| Formula | Symmetry | System | Functional | Remark | Result |
|---|---|---|---|---|---|
| ScMgHf₁₄C₈N₈ | Pm, #6 | - | DFT (r2SCAN) | - | signed distance to the hull of all other phases (positive above) 23 meV/atom; total DOS at the Fermi energy 0.15 per eV per atom |
| Si₃O₃(PO₄)₂ | P1, #1 | - | r²SCAN+rVV10 | - | density 2.58 g/cm³; signed distance to the hull of all other phases (positive above) 22 meV/atom; cohesive energy of the solid 6.03 eV/atom |
| Al5P3Te3 | Cc | (010) surface | DFT (r2SCAN) | - | specific surface energy 0.61 J/m2 |
| TaNi₁₂Si₃ | Im3̄m, #229 | - | DFT-PBEsol | - | average volume per atom 10.8 Å^3/atom |
| Gd2ZrO5 | Cmcm | - | DFT (r2SCAN) | without LO-TO splitting | highest Γ-point phonon frequency 689 1/cm |
| Na₂Zn₁₁S₁₂ | P4̄m2, #115 | gap: HSE06, wavelength: 589, thickness: 500 | r²SCAN+rVV10 with independent particles and HSE06's gap | - | spread of the absorption onset energy E_onset between polarisations 0.07 eV; α(589 nm) 0.00 per μm; maximum theoretical power conversion efficiency (PCE) of a solar absorber layer 500 nm thick 2.0 %; high-frequency dielectric constant ε∞ in the independent-particle approximation 5.11; Abbe no. 19.4 |
| K2InGaTe4 | I-42m | - | the study of doping limits (r²SCAN+rVV10, against HSE06's band edges) | - | p-type doping limit above the VBM -0.26 eV; n-type Fermi-level pinning position below the conduction band edge -0.30 eV |
| Cd₃SiAs₂S₂ | P4̄m2, #115 | - | DFT (r2SCAN) | - | formation energy from the elements -0.48 eV/atom |
| Bi2Ge3Se6 | R3m | - | r²SCAN+rVV10 | - | density 6.52 g/cm³; signed distance to the hull of all other phases (positive above) 78 meV/atom; cohesive energy of the solid 3.30 eV/atom; total DOS at the Fermi energy 0.16 per eV per atom |
| Ga₁₆Al₁₅Si₂As₃₁(112̄3) | R3m, #160 | - | DFT (r2SCAN) | may be polar | specific surface energy 0.93 J/m2 |
| Be₂Sn₃Se₃S₃Cl₄ | P1̄, #2 | - | DFT (r2SCAN) | - | density 3.11 g/cm³; signed distance to the hull of all other phases (positive above) 25 meV/atom; cohesive energy of the solid 3.49 eV/atom |
| VSeS(101) | Imma, #74 | - | DFT (r2SCAN) | perhaps lowered by a distortion | specific surface energy 0.23 J/m2 |